Calculated properties

Ag adatom on free-standing 1H-phase MoS2 monolayer under 6% biaxial tension with a top-face and a bottom-face S vacancy placed as close as possible, landing site, 79 atoms in the sheet supercell
functional: HSE06+rVV10 on r2SCAN+rVV10 geometries
energy of the highest occupied state referenced to the atom-side vacuum level: -5.95 eV
energy of the lowest unoccupied state referenced to the atom-side vacuum level: -5.11 eV

single Na atom on unsupported 1H-phase WS2 monolayer with one W atom removed, landing site, 80 atoms in the sheet supercell
functional: HSE06+rVV10 on r2SCAN+rVV10 geometries
energy of the highest occupied state referenced to the atom-side vacuum level: -5.02 eV
energy of the lowest unoccupied state referenced to the atom-side vacuum level: -4.36 eV

free-standing monolayer h-BN with a six-atom hole (one ring) whose 6 rim atoms each carry one H, periodic boundary conditions, 72-atom sheet
functional: HSE06+rVV10 on r2SCAN+rVV10 geometries
E_HOMO − E_vac: -6.64 eV
E_LUMO vs. vacuum: -1.07 eV

one Au atom on free-standing monolayer 1H-MoSe2 with one Se vacancy in the upper face, where it lands from above, in a periodic sheet of 80 atoms
functional: HSE06+rVV10 on r2SCAN+rVV10 geometries
energy of the highest occupied state referenced to the atom-side vacuum level: -5.06 eV
energy of the lowest unoccupied state referenced to the atom-side vacuum level: -4.27 eV

one iron atom on an unsupported, defect-free monolayer of 1T-ZrS2, landing site, 48 atoms in the sheet supercell
functional: r2SCAN+rVV10
energy of the highest occupied state referenced to the atom-side vacuum level: -5.88 eV
energy of the lowest unoccupied state referenced to the atom-side vacuum level: -5.01 eV

free-standing monolayer 1H-MoS2 with three empty S columns encircling one ring and one adsorbed Cr atom, landing site, 75 atoms in the sheet supercell
functional: HSE06+rVV10 on r2SCAN+rVV10 geometries
energy of the highest occupied state referenced to the atom-side vacuum level: -5.94 eV
energy of the lowest unoccupied state referenced to the atom-side vacuum level: -5.04 eV

single Li atom on freestanding monolayer 1H-WS2 with one W and three adjacent S atoms removed from the upper face, adsorbed state reached from the upper face, periodic substrate layer of 77 atoms
functional: r2SCAN+rVV10
energy of the highest occupied state referenced to the atom-side vacuum level: -5.08 eV
energy of the lowest unoccupied state referenced to the atom-side vacuum level: -4.72 eV

single Nb atom on freestanding 1H-MoS2 monolayer with two adjacent S column vacancies (four S atoms missing), landing site, 77 atoms in the sheet supercell
functional: r2SCAN+rVV10
energy of the highest occupied state referenced to the atom-side vacuum level: -5.31 eV
energy of the lowest unoccupied state referenced to the atom-side vacuum level: -4.89 eV